When YScIrZn (F-43m) is calculated with r2SCAN, the electron-phonon coupling constant λ is 0.429 and the electrons' mean free path at 300 K is 5.938 nm.

When A15 Mo3Al (Pm-3n, No. 223) is calculated with r2SCAN, the electron-phonon coupling constant λ is 0.331 and the electrons' mean free path at 300 K is 7.125 nm.

When orthorhombic TaMoCN (Pmn21, No. 31) (in the TaNbCN lattice) is calculated with PBEsol, the electron-phonon coupling constant λ is 0.728 and the electrons' mean free path at 300 K is 2.972 nm.

When LaYIr4 (F-43m) is calculated with PBEsol (remark: doubtful), the electron-phonon coupling constant λ is 0.264 and the electrons' mean free path at 300 K is 4.596 nm.

We ran r2SCAN on cubic WRhCu4 intermetallic (F-43m, No. 216) and found that its electron-phonon coupling constant λ is 0.808 and its electrons' mean free path at 300 K is 1.788 nm.

When cubic RhGa intermetallic (Pm-3m, No. 221) (in the CoGa lattice) is calculated with PBEsol, the electron-phonon coupling constant λ is 0.169 and the electrons' mean free path at 300 K is 29.19 nm.

When Ti3NbIr2 (Cmmm) is calculated with r2SCAN, the electron-phonon coupling constant λ is 0.368 and the electrons' mean free path at 300 K is 11.07 nm.

We ran PBEsol on rhombohedral GaAlNAs (R3m, No. 160) (shear strain of +1.2% between the [0001] and [11-20] directions) and found that its electron-phonon coupling constant λ is 0.380 and its electrons' mean free path at 300 K is 7.200 nm.

When cubic yttrium gallium nitride (Y3GaN) (Pm-3m, No. 221) is calculated with r2SCAN, the electron-phonon coupling constant λ is 0.242 and the electrons' mean free path at 300 K is 8.652 nm.

When C54 TiSi2 (Fddd) is calculated with r2SCAN, the electron-phonon coupling constant λ is 0.298 and the electrons' mean free path at 300 K is 12.11 nm.

When monoclinic calcium zinc germanide (CaZn2Ge2) (C2/m, No. 12) (in the SrZn2Ge2 lattice) is calculated with r2SCAN (remark: doubtful), the electron-phonon coupling constant λ is 0.159 and the electrons' mean free path at 300 K is 16.65 nm.

We ran r2SCAN on monoclinic Zr3CN2 (Cm, No. 8) (in the Nb3CN2 lattice) and found that its electron-phonon coupling constant λ is 0.698 and its electrons' mean free path at 300 K is 3.203 nm.